Relaxed structures from a DFT study of SiH3SiHSiH3 adsorbed on Si-terminated MnP-type RhSi(011) (axes b < a < c) precovered with 4.4 CH2CHCH2 per nm²

They can include metastable forms and reference structures, such as a clean host or a free molecule. Learned potentials proposed many of the starting structures, and made any amorphous part.

A slab (C21H42Rh48Si51), relaxed in rev-vdW-DF2 with the first 48 atoms held:
162
Lattice="13.2151 0 0 -5.5688 11.9845 0 0 0 25" pbc="T T F"
Si 12.645 1.027 6
Si 5.431 1.414 6
Si 7.949 4.023 6
Si 0.735 4.41 6
Si 3.253 7.019 6
Si 9.255 7.406 6
Si -1.443 10.016 6
Si 4.559 10.403 6
Rh 10.353 0.718 6.726
Rh 1.421 2.201 6.726
Rh 5.657 3.714 6.726
Rh 9.94 5.197 6.726
Rh 0.961 6.71 6.726
Rh 5.244 8.194 6.726
Rh -3.735 9.707 6.726
Rh 0.548 11.19 6.726
Rh 3.475 0.243 6.992
Rh 7.711 1.756 6.992
Rh -1.221 3.239 6.992
Rh 3.015 4.752 6.992
Rh 7.298 6.235 6.992
Rh -1.681 7.748 6.992
Rh 2.602 9.231 6.992
Rh 6.838 10.744 6.992
Si 3.701 2.543 7.718
Si 9.702 2.93 7.718
Si -0.995 5.539 7.718
Si 5.006 5.926 7.718
Si 7.524 8.535 7.718
Si 0.31 8.922 7.718
Si 2.828 11.531 7.718
Si -4.386 11.918 7.718
Si 0.161 2.173 8.795
Si 6.162 2.559 8.795
Si 8.68 5.169 8.795
Si 1.466 5.556 8.795
Si 3.984 8.165 8.795
Si -3.23 8.552 8.795
Si -0.712 11.161 8.795
Si 5.289 11.548 8.795
Rh 6.848 0.35 9.521
Rh 11.084 1.863 9.521
Rh 2.152 3.346 9.521
Rh 6.388 4.859 9.521
Rh -2.544 6.343 9.521
Rh 1.692 7.856 9.521
Rh 5.975 9.339 9.521
Rh -3.004 10.852 9.521
Rh 4.238 1.401 9.716
Rh 8.432 2.93 9.702
Rh 8.052 7.387 9.688
Rh -0.952 8.915 9.736
Rh 3.344 10.366 9.746
Rh 7.565 11.924 9.719
Rh -0.47 4.403 9.804
Rh 3.748 5.909 9.81
Si 1.959 1.076 10.432
Si 9.09 0.727 10.455
Si 10.444 4.069 10.472
Si -0.263 6.711 10.51
Si 5.764 7.073 10.461
Si 8.255 9.705 10.45
Si 1.073 10.072 10.486
Si 4.446 3.684 10.57
Si 11.582 0.756 11.639
Si 0.967 3.402 11.609
Si 9.426 6.392 11.606
Si 2.211 6.75 11.642
Si 4.766 9.38 11.635
Si 5.606 0.49 11.716
Si 6.908 3.788 11.699
Si -2.455 9.828 11.691
Rh 7.127 6.167 12.136
Rh 3.274 0.166 12.167
Rh 7.686 1.574 12.174
Rh -1.751 7.582 12.213
Rh 6.816 10.541 12.152
Rh 0.64 1.093 12.389
Rh -1.381 3.055 12.403
Rh 9.198 4.098 12.415
Rh 8.831 8.6 12.399
Rh 2.461 9.056 12.389
Rh -0.169 10.151 12.409
Rh 4.082 11.564 12.392
Rh 2.911 4.575 12.48
Rh 4.459 7.103 12.489
Rh 4.952 2.664 12.668
Rh 0.207 5.526 12.655
Si 6.593 8.309 13.171
Si 9.807 1.869 13.341
Si 2.62 2.217 13.323
Si -2.197 5.415 13.287
Si 0.427 7.944 13.302
Si -4.226 10.917 13.293
Si 1.785 11.34 13.313
H -0.705 1.914 13.436
Si 5.34 4.975 13.379
Si -0.322 3.888 14.381
Si 1.882 5.429 14.395
C -1.934 7.698 14.428
C 3.427 8.951 14.408
H -2.639 8.526 14.536
H 3.817 9.963 14.538
H 5.289 0.606 14.611
C 4.493 7.98 14.574
H 2.098 6.89 14.72
C 5.413 1.68 14.757
H 0.714 2.936 14.849
H 6.415 2.076 14.894
H 7.998 4.237 14.945
C -2.528 6.381 14.9
C -0.552 8.073 14.946
C 5.854 8.521 14.92
H 9.593 6.46 15.024
H 2.547 8.752 15.024
H 6.411 6.195 15.118
H 4.212 7.044 15.067
C 2.959 1.902 15.194
C 4.337 2.418 15.17
C 6.019 5.172 15.198
H 5.823 9.58 15.214
C -4.422 10.937 15.225
H 2.937 0.815 15.334
H 12.077 0.994 15.338
C 10.04 1.841 15.262
H -0.556 9.113 15.308
C 1.942 11.532 15.257
H 7.821 10.452 15.406
H 3.012 11.323 15.42
H 1.02 0.025 15.462
H 7.392 0.616 15.458
H 10.315 2.883 15.507
H 4.492 3.437 15.519
H -1.14 4.094 15.623
H 9.067 1.643 15.732
C 7.16 4.329 15.655
H 6.377 7.951 15.701
C 11.074 0.9 15.776
H -2.087 5.998 15.832
H -0.195 7.416 15.757
H 2.309 2.392 15.925
H 5.222 5.197 15.963
H -2.357 10.751 15.999
C -3.367 10.326 16.077
C 1.134 10.745 16.224
H 1.32 9.667 16.256
Si 1.852 4.994 16.733
C 5.314 11.952 16.718
C 7.257 3.752 16.858
C -3.562 9.296 16.91
H 8.67 8.83 17.023
H 5.586 0.332 17.129
C 0.239 11.248 17.086
H 6.132 11.311 17.052
H 8.143 3.188 17.155
H 3.269 5.1 17.219
H 4.348 11.818 17.211
H 1.276 3.725 17.27
H 1.101 6.141 17.337
H -2.744 8.874 17.497
H 6.451 3.827 17.594
H -0.295 10.602 17.786

A slab (C21H42Rh48Si51), relaxed in rev-vdW-DF2 with the first 48 atoms held:
162
Lattice="13.2151 0 0 -5.5688 11.9845 0 0 0 25" pbc="T T F"
Si 12.645 1.027 6
Si 5.431 1.414 6
Si 7.949 4.023 6
Si 0.735 4.41 6
Si 3.253 7.019 6
Si 9.255 7.406 6
Si -1.443 10.016 6
Si 4.559 10.403 6
Rh 10.353 0.718 6.726
Rh 1.421 2.201 6.726
Rh 5.657 3.714 6.726
Rh 9.94 5.197 6.726
Rh 0.961 6.71 6.726
Rh 5.244 8.194 6.726
Rh -3.735 9.707 6.726
Rh 0.548 11.19 6.726
Rh 3.475 0.243 6.992
Rh 7.711 1.756 6.992
Rh -1.221 3.239 6.992
Rh 3.015 4.752 6.992
Rh 7.298 6.235 6.992
Rh -1.681 7.748 6.992
Rh 2.602 9.231 6.992
Rh 6.838 10.744 6.992
Si 3.701 2.543 7.718
Si 9.702 2.93 7.718
Si -0.995 5.539 7.718
Si 5.006 5.926 7.718
Si 7.524 8.535 7.718
Si 0.31 8.922 7.718
Si 2.828 11.531 7.718
Si -4.386 11.918 7.718
Si 0.161 2.173 8.795
Si 6.162 2.559 8.795
Si 8.68 5.169 8.795
Si 1.466 5.556 8.795
Si 3.984 8.165 8.795
Si -3.23 8.552 8.795
Si -0.712 11.161 8.795
Si 5.289 11.548 8.795
Rh 6.848 0.35 9.521
Rh 11.084 1.863 9.521
Rh 2.152 3.346 9.521
Rh 6.388 4.859 9.521
Rh -2.544 6.343 9.521
Rh 1.692 7.856 9.521
Rh 5.975 9.339 9.521
Rh -3.004 10.852 9.521
Rh 8.441 2.931 9.694
Rh 8.061 7.404 9.747
Rh -0.937 8.924 9.722
Rh 4.242 1.416 9.813
Rh -0.47 4.386 9.752
Rh 3.749 5.935 9.836
Rh 3.355 10.388 9.759
Rh 7.586 11.936 9.765
Si 9.107 0.726 10.428
Si 1.953 1.108 10.46
Si 10.464 4.071 10.477
Si -0.294 6.714 10.47
Si 5.779 7.066 10.514
Si 8.237 9.689 10.472
Si 1.034 10.082 10.537
Si 4.425 3.72 10.565
Si -2.439 9.717 11.549
Si 1.006 3.426 11.642
Si 6.939 3.785 11.615
Si 9.452 6.367 11.648
Si 2.189 6.771 11.648
Si 5.633 0.388 11.659
Si 11.597 0.746 11.656
Si 4.73 9.302 11.683
Rh 7.693 1.528 12.123
Rh 7.128 6.158 12.228
Rh -1.731 7.546 12.181
Rh 2.362 9.123 12.236
Rh 6.772 10.477 12.203
Rh 3.299 0.08 12.326
Rh 0.611 1.099 12.436
Rh -1.327 3.079 12.358
Rh 9.196 4.085 12.401
Rh 0.243 5.576 12.419
Rh 4.09 11.487 12.395
Rh 2.966 4.611 12.486
Rh 5 2.532 12.582
Rh 4.433 7.079 12.579
Rh 8.799 8.519 12.65
Rh -0.24 10.131 12.693
Si -4.266 10.896 12.943
Si 9.845 1.887 13.187
Si 1.849 11.316 13.24
Si 2.698 2.311 13.268
Si 5.377 4.919 13.264
Si -2.099 5.329 13.287
Si 0.367 7.868 13.343
Si 6.494 8.264 13.401
H 8.916 7.6 14.03
H 7.18 2.636 14.413
C -0.468 2.989 14.394
H 2.432 8.22 14.398
H -0.432 9.98 14.377
Si -1.905 10.862 14.367
C 0.426 1.849 14.496
C 2.741 5.332 14.544
C 3.447 7.839 14.473
H 0.046 3.94 14.588
H 1.681 5.569 14.644
H 5.576 0.833 14.72
C 6.151 2.888 14.697
C 3.659 6.464 14.695
C 3.961 11.808 14.688
C 5.243 1.862 14.836
Si -3.431 9.067 14.768
H 4.708 11.016 14.79
H -0.056 0.926 14.857
H 4.126 8.552 14.936
C 9.992 1.2 14.992
C 1.832 2.091 14.969
H 11.835 2.9 14.985
C 5.845 4.303 15.031
C 2.561 11.431 15.035
H 3.01 4.498 15.199
C -2.36 5.405 15.206
H 11.04 1.212 15.321
H 9.02 4.167 15.313
H 4.558 6.241 15.27
C 0.266 7.638 15.288
H 2.237 1.182 15.431
H 4.328 2.025 15.408
H 6.71 4.862 15.408
H -0.823 7.816 15.355
C 6.446 8.267 15.351
H 0.423 6.58 15.548
H 2.515 10.437 15.502
H -1.625 4.702 15.633
H -2.067 6.392 15.581
H 7.45 7.886 15.599
H -2.586 8.143 15.582
H 7.619 0.187 15.671
H 9.366 1.738 15.722
H 1.906 2.922 15.692
C 9.498 5.067 15.726
H 5.75 7.508 15.734
H 6.814 10.412 15.705
H 5.016 4.355 15.753
H -4.383 9.57 15.812
C 6.213 9.561 16.05
H 0.707 9.589 16.191
C 0.924 8.519 16.282
C 8.858 5.77 16.67
Si -1.56 11.353 16.675
H -0.167 11.796 16.998
H 7.882 5.469 17.055
H 9.304 6.666 17.111
C 5.344 9.749 17.051
H 3.064 0.377 17.249
C 1.708 8.118 17.29
H 1.952 7.062 17.44
H 4.719 8.934 17.426
H -1.802 10.056 17.383
H 5.221 10.725 17.525
H 2.128 8.832 18

A slab (C21H42Rh48Si51), relaxed in rev-vdW-DF2 with the first 48 atoms held:
162
Lattice="13.2151 0 0 -5.5688 11.9845 0 0 0 25" pbc="T T F"
Si 12.645 1.027 6
Si 5.431 1.414 6
Si 7.949 4.023 6
Si 0.735 4.41 6
Si 3.253 7.019 6
Si 9.255 7.406 6
Si -1.443 10.016 6
Si 4.559 10.403 6
Rh 10.353 0.718 6.726
Rh 1.421 2.201 6.726
Rh 5.657 3.714 6.726
Rh 9.94 5.197 6.726
Rh 0.961 6.71 6.726
Rh 5.244 8.194 6.726
Rh -3.735 9.707 6.726
Rh 0.548 11.19 6.726
Rh 3.475 0.243 6.992
Rh 7.711 1.756 6.992
Rh -1.221 3.239 6.992
Rh 3.015 4.752 6.992
Rh 7.298 6.235 6.992
Rh -1.681 7.748 6.992
Rh 2.602 9.231 6.992
Rh 6.838 10.744 6.992
Si 3.701 2.543 7.718
Si 9.702 2.93 7.718
Si -0.995 5.539 7.718
Si 5.006 5.926 7.718
Si 7.524 8.535 7.718
Si 0.31 8.922 7.718
Si 2.828 11.531 7.718
Si -4.386 11.918 7.718
Si 0.161 2.173 8.795
Si 6.162 2.559 8.795
Si 8.68 5.169 8.795
Si 1.466 5.556 8.795
Si 3.984 8.165 8.795
Si -3.23 8.552 8.795
Si -0.712 11.161 8.795
Si 5.289 11.548 8.795
Rh 6.848 0.35 9.521
Rh 11.084 1.863 9.521
Rh 2.152 3.346 9.521
Rh 6.388 4.859 9.521
Rh -2.544 6.343 9.521
Rh 1.692 7.856 9.521
Rh 5.975 9.339 9.521
Rh -3.004 10.852 9.521
Rh 4.224 1.391 9.715
Rh 8.436 2.936 9.694
Rh 8.053 7.385 9.698
Rh 7.575 11.928 9.73
Rh -0.466 4.4 9.808
Rh 3.748 5.928 9.792
Rh -0.941 8.939 9.794
Rh 3.341 10.361 9.752
Si 9.107 0.725 10.431
Si 1.951 1.069 10.468
Si 4.417 3.717 10.473
Si 10.452 4.064 10.472
Si -0.277 6.715 10.525
Si 5.768 7.079 10.476
Si 8.257 9.704 10.454
Si 1.076 10.066 10.534
Si 11.627 0.761 11.636
Si 0.986 3.37 11.618
Si 9.428 6.384 11.619
Si 2.195 6.779 11.633
Si 4.757 9.374 11.645
Si 5.615 0.424 11.659
Si 6.924 3.818 11.699
Si -2.458 9.789 11.712
Rh 7.687 1.599 12.122
Rh 6.808 10.534 12.144
Rh 3.268 0.149 12.197
Rh 7.112 6.166 12.166
Rh -1.758 7.544 12.28
Rh 4.961 2.61 12.404
Rh -1.357 3.04 12.426
Rh 9.202 4.075 12.404
Rh 2.93 4.58 12.427
Rh 8.812 8.579 12.406
Rh 2.471 9.095 12.442
Rh 4.114 11.583 12.375
Rh 0.68 1.098 12.468
Rh 4.431 7.106 12.488
Rh -0.201 10.113 12.513
Rh 0.211 5.488 12.618
Si 6.557 8.3 13.193
Si 1.856 11.416 13.172
Si 9.812 1.866 13.315
Si 5.271 4.912 13.318
Si -2.192 5.348 13.271
Si -4.273 10.865 13.32
Si 2.74 2.221 13.372
Si 0.431 7.897 13.388
H -0.712 1.944 13.519
Si 1.923 5.517 14.315
Si -0.235 3.854 14.376
H 2.021 7.029 14.455
C -1.932 7.526 14.498
C 3.379 9.069 14.49
C 4.379 8.012 14.561
H -1.354 11.888 14.553
H -2.554 8.409 14.668
H 3.806 10.064 14.677
C -0.952 10.897 14.767
H 0.881 2.982 14.852
C -2.627 6.238 14.892
H 9.491 6.344 14.89
C 5.785 8.376 14.939
H -1.675 10.105 14.949
H 4.014 7.074 14.995
C 1.407 11.757 15.035
H 6.631 0.813 15.101
H 7.212 3.193 15.067
C -0.522 7.674 15.059
H 2.5 8.881 15.118
C 9.952 1.798 15.243
H 4.302 2.098 15.209
C 5.647 4.74 15.205
H 7.52 10.463 15.174
C -4.649 10.802 15.235
C 0.354 10.752 15.153
C 3.206 2.256 15.279
H 11.987 0.967 15.43
H 5.862 9.347 15.448
H 10.232 2.829 15.522
C 6.981 4.163 15.528
H -0.204 6.74 15.546
H 0.687 9.778 15.508
H -4.666 11.86 15.538
H 3.06 3.308 15.56
H -1.068 4.006 15.616
H 4.858 4.094 15.617
H 6.25 7.594 15.558
H 8.951 1.6 15.657
H 5.534 5.724 15.688
H 2.261 11.581 15.7
C 10.954 0.835 15.778
H -0.486 8.458 15.829
H -2.298 5.822 15.856
C -3.901 9.989 16.228
H 3.074 0.35 16.334
C 2.645 1.355 16.311
C 7.889 4.732 16.33
H 8.092 8.248 16.304
H 8.844 4.252 16.547
H -2.997 10.441 16.649
C 5.136 11.829 16.645
Si 1.945 5.418 16.717
C 8.977 8.77 16.671
H 7.702 5.697 16.809
H 5.934 11.178 17.005
H 2.032 6.856 17.129
H 4.136 11.657 17.054
C 1.704 1.653 17.217
H 1.233 2.635 17.275
H 3.126 4.708 17.296
H 0.709 4.844 17.332
H -3.627 8.248 17.41
H 1.365 0.906 17.937

A slab (C21H42Rh48Si51), relaxed in rev-vdW-DF2 with the first 48 atoms held:
162
Lattice="13.2151 0 0 -5.5688 11.9845 0 0 0 25" pbc="T T F"
Si 12.645 1.027 6
Si 5.431 1.414 6
Si 7.949 4.023 6
Si 0.735 4.41 6
Si 3.253 7.019 6
Si 9.255 7.406 6
Si -1.443 10.016 6
Si 4.559 10.403 6
Rh 10.353 0.718 6.726
Rh 1.421 2.201 6.726
Rh 5.657 3.714 6.726
Rh 9.94 5.197 6.726
Rh 0.961 6.71 6.726
Rh 5.244 8.194 6.726
Rh -3.735 9.707 6.726
Rh 0.548 11.19 6.726
Rh 3.475 0.243 6.992
Rh 7.711 1.756 6.992
Rh -1.221 3.239 6.992
Rh 3.015 4.752 6.992
Rh 7.298 6.235 6.992
Rh -1.681 7.748 6.992
Rh 2.602 9.231 6.992
Rh 6.838 10.744 6.992
Si 3.701 2.543 7.718
Si 9.702 2.93 7.718
Si -0.995 5.539 7.718
Si 5.006 5.926 7.718
Si 7.524 8.535 7.718
Si 0.31 8.922 7.718
Si 2.828 11.531 7.718
Si -4.386 11.918 7.718
Si 0.161 2.173 8.795
Si 6.162 2.559 8.795
Si 8.68 5.169 8.795
Si 1.466 5.556 8.795
Si 3.984 8.165 8.795
Si -3.23 8.552 8.795
Si -0.712 11.161 8.795
Si 5.289 11.548 8.795
Rh 6.848 0.35 9.521
Rh 11.084 1.863 9.521
Rh 2.152 3.346 9.521
Rh 6.388 4.859 9.521
Rh -2.544 6.343 9.521
Rh 1.692 7.856 9.521
Rh 5.975 9.339 9.521
Rh -3.004 10.852 9.521
Rh 4.224 1.391 9.715
Rh 8.436 2.936 9.694
Rh 8.053 7.385 9.698
Rh 7.575 11.928 9.73
Rh -0.466 4.4 9.808
Rh 3.747 5.928 9.792
Rh -0.941 8.939 9.794
Rh 3.341 10.361 9.752
Si 9.107 0.725 10.431
Si 1.951 1.069 10.468
Si 4.417 3.717 10.473
Si 10.452 4.064 10.472
Si -0.278 6.715 10.525
Si 5.768 7.079 10.476
Si 8.256 9.704 10.454
Si 1.076 10.066 10.534
Si 11.627 0.761 11.636
Si 0.986 3.37 11.618
Si 9.427 6.383 11.619
Si 2.195 6.779 11.633
Si 4.757 9.373 11.645
Si 5.615 0.423 11.659
Si 6.924 3.818 11.699
Si -2.459 9.789 11.712
Rh 7.686 1.599 12.122
Rh 6.808 10.534 12.144
Rh 3.268 0.148 12.197
Rh 7.112 6.166 12.166
Rh -1.758 7.544 12.28
Rh 4.96 2.609 12.403
Rh -1.357 3.04 12.426
Rh 9.201 4.075 12.404
Rh 2.93 4.58 12.428
Rh 8.812 8.579 12.405
Rh 2.47 9.095 12.442
Rh 4.114 11.583 12.375
Rh 0.68 1.098 12.468
Rh 4.431 7.105 12.487
Rh -0.201 10.113 12.513
Rh 0.211 5.488 12.618
Si 6.557 8.3 13.192
Si 1.856 11.415 13.172
Si 9.812 1.866 13.315
Si 5.27 4.912 13.317
Si -2.193 5.348 13.271
Si -4.273 10.864 13.32
Si 2.739 2.22 13.372
Si 0.431 7.896 13.388
H -0.71 1.943 13.518
Si 1.922 5.517 14.315
Si -0.236 3.854 14.376
H 2.021 7.029 14.455
C -1.933 7.527 14.498
C 3.379 9.069 14.49
H -1.352 11.888 14.549
C 4.379 8.011 14.561
H -2.555 8.409 14.67
H 3.806 10.063 14.678
C -0.951 10.896 14.764
H 0.88 2.982 14.852
C -2.628 6.239 14.892
H 9.49 6.344 14.889
C 5.785 8.375 14.938
H -1.674 10.105 14.944
H 4.014 7.073 14.995
C 1.408 11.756 15.035
H 6.632 0.813 15.101
H 7.207 3.188 15.068
C -0.522 7.674 15.059
H 2.5 8.88 15.118
C 9.954 1.796 15.243
H 4.301 2.098 15.209
C 5.646 4.739 15.204
H 7.521 10.461 15.174
C -4.648 10.8 15.234
C 0.354 10.751 15.152
C 3.205 2.256 15.279
H 11.988 0.965 15.427
H 5.862 9.346 15.448
H 10.233 2.827 15.523
C 6.979 4.159 15.528
H -0.205 6.74 15.547
H 0.687 9.777 15.507
H -4.665 11.858 15.538
H 3.058 3.307 15.561
H -1.068 4.007 15.616
H 4.855 4.096 15.616
H 6.251 7.593 15.557
H 8.953 1.598 15.659
H 5.536 5.724 15.687
H 2.261 11.579 15.7
C 10.956 0.833 15.777
H -0.487 8.458 15.829
H -2.3 5.822 15.856
C -3.899 9.986 16.226
H 3.071 0.347 16.329
C 2.645 1.353 16.31
C 7.888 4.726 16.329
H 8.078 8.257 16.324
H 8.842 4.244 16.547
H -2.988 10.432 16.638
C 5.139 11.826 16.643
Si 1.943 5.419 16.717
C 8.971 8.773 16.679
H 7.704 5.692 16.808
H 5.938 11.175 17.002
H 2.026 6.857 17.129
H 4.14 11.655 17.053
C 1.708 1.652 17.22
H 1.241 2.635 17.282
H 3.126 4.712 17.298
H 0.708 4.842 17.332
H -3.633 8.25 17.418
H 1.369 0.904 17.939

A slab (C21H42Rh48Si51), relaxed in rev-vdW-DF2 with the first 48 atoms held:
162
Lattice="13.2151 0 0 -5.5688 11.9845 0 0 0 25" pbc="T T F"
Si 12.645 1.027 6
Si 5.431 1.414 6
Si 7.949 4.023 6
Si 0.735 4.41 6
Si 3.253 7.019 6
Si 9.255 7.406 6
Si -1.443 10.016 6
Si 4.559 10.403 6
Rh 10.353 0.718 6.726
Rh 1.421 2.201 6.726
Rh 5.657 3.714 6.726
Rh 9.94 5.197 6.726
Rh 0.961 6.71 6.726
Rh 5.244 8.194 6.726
Rh -3.735 9.707 6.726
Rh 0.548 11.19 6.726
Rh 3.475 0.243 6.992
Rh 7.711 1.756 6.992
Rh -1.221 3.239 6.992
Rh 3.015 4.752 6.992
Rh 7.298 6.235 6.992
Rh -1.681 7.748 6.992
Rh 2.602 9.231 6.992
Rh 6.838 10.744 6.992
Si 3.701 2.543 7.718
Si 9.702 2.93 7.718
Si -0.995 5.539 7.718
Si 5.006 5.926 7.718
Si 7.524 8.535 7.718
Si 0.31 8.922 7.718
Si 2.828 11.531 7.718
Si -4.386 11.918 7.718
Si 0.161 2.173 8.795
Si 6.162 2.559 8.795
Si 8.68 5.169 8.795
Si 1.466 5.556 8.795
Si 3.984 8.165 8.795
Si -3.23 8.552 8.795
Si -0.712 11.161 8.795
Si 5.289 11.548 8.795
Rh 6.848 0.35 9.521
Rh 11.084 1.863 9.521
Rh 2.152 3.346 9.521
Rh 6.388 4.859 9.521
Rh -2.544 6.343 9.521
Rh 1.692 7.856 9.521
Rh 5.975 9.339 9.521
Rh -3.004 10.852 9.521
Rh 4.226 1.393 9.733
Rh 8.436 2.933 9.706
Rh 8.054 7.387 9.697
Rh -0.956 8.918 9.738
Rh 3.349 10.368 9.747
Rh 7.578 11.935 9.734
Rh -0.468 4.4 9.81
Rh 3.75 5.927 9.794
Si 9.099 0.729 10.455
Si 1.96 1.063 10.496
Si 4.417 3.717 10.492
Si 10.445 4.068 10.488
Si -0.279 6.717 10.509
Si 5.774 7.076 10.476
Si 8.25 9.711 10.452
Si 1.084 10.064 10.47
Si 11.614 0.769 11.648
Si 0.979 3.383 11.623
Si 9.434 6.396 11.618
Si 2.208 6.771 11.617
Si 4.773 9.383 11.642
Si 5.625 0.444 11.691
Si 6.935 3.812 11.713
Si -2.472 9.828 11.687
Rh 7.681 1.592 12.165
Rh 7.121 6.167 12.168
Rh -1.741 7.596 12.249
Rh 6.812 10.547 12.155
Rh 3.287 0.174 12.261
Rh 4.952 2.623 12.436
Rh -1.363 3.052 12.425
Rh 9.214 4.103 12.441
Rh 2.919 4.591 12.441
Rh 8.816 8.588 12.397
Rh 2.481 9.085 12.393
Rh -0.177 10.115 12.372
Rh 4.095 11.577 12.394
Rh 0.677 1.111 12.477
Rh 4.446 7.104 12.484
Rh 0.199 5.521 12.616
Si 6.575 8.304 13.188
Si 1.811 11.368 13.226
Si 9.807 1.871 13.336
Si 5.275 4.916 13.325
Si -2.194 5.432 13.302
Si 0.475 7.928 13.314
Si -4.258 10.875 13.31
Si 2.707 2.252 13.416
H -0.727 1.965 13.524
Si 1.906 5.561 14.313
Si -0.279 3.912 14.367
H 2.029 7.07 14.411
C 3.409 9.033 14.442
C -1.849 7.705 14.476
C 4.421 7.992 14.553
H -2.48 8.588 14.62
H 3.816 10.037 14.633
H -0.988 10.404 14.745
H 0.832 3.044 14.836
C -2.538 6.42 14.902
H 9.583 6.552 14.941
C 5.818 8.38 14.937
H 4.063 7.057 14.997
C -0.431 7.906 15.007
C -0.979 11.468 14.996
H -1.948 11.953 15.033
H 7.203 3.172 15.099
H 2.521 8.832 15.05
C 1.492 11.452 15.141
C 5.658 4.739 15.214
C -4.541 10.824 15.229
C 5.743 0.113 15.293
C 9.995 1.805 15.261
H 7.601 10.574 15.265
H 12.018 0.946 15.436
H 4.116 2.183 15.383
C 3.029 2.365 15.361
H 5.881 9.362 15.427
H 10.306 2.829 15.53
H 2.904 3.442 15.532
C 7.002 4.171 15.509
H 1.474 10.412 15.501
H -4.453 11.879 15.536
H 5.737 1.176 15.553
H -1.106 4.082 15.61
H 4.874 4.087 15.628
H -0.115 7.053 15.627
H 6.305 7.615 15.56
H -0.331 8.815 15.621
H 7.869 0.002 15.651
H 8.998 1.641 15.698
H 5.548 5.722 15.699
C 10.983 0.821 15.782
H -2.186 6.014 15.863
C 7.958 4.789 16.214
C -3.776 9.947 16.155
H -2.721 10.2 16.313
H 8.923 4.321 16.408
C 2.382 1.593 16.457
H 7.803 5.788 16.632
C 5.153 11.809 16.638
H 2.853 0.638 16.709
Si 1.948 5.551 16.723
H 7.894 8.609 16.744
C 8.941 8.903 16.831
H 5.945 11.147 16.993
H 4.151 11.639 17.04
H 0.797 2.897 17.075
H 2.27 6.973 17.064
C 1.335 1.959 17.211
H 0.621 5.231 17.334
H 2.982 4.68 17.358
H -3.648 8.315 17.504
H 0.974 1.306 18.007
